Computed values

Task: estimate the r²SCAN ΔSCF on r²SCAN+rVV10 geometries result for a surface Mo atom (bonded to 2 O and 10 Mo, and to C of the adsorbate; 1.1 Å below the adsorbate-free surface's top heavy atom) beside reacted AlMe2(OiPr) (split into C4H10AlO (on Mo and O) and CH3 (on Mo)) on Mo(110), with half a layer of O in threefold hollows (2×1) (coverage 0.89 per nm²) (remark: its lab check passed, but had no case like this; other products may be lower).
Answer: Mo 3d5/2 BE (vs. EF, one-point calibration to experiment) 228.35 eV, Mo 3d5/2 CLS relative to the substrate component 0.45 eV, Mo 3d5/2 core-level shift excluding final-state screening, relative to the same line of the substrate 0.54 eV and Mo 3d5/2 final-state shift vs. the substrate line -0.09 eV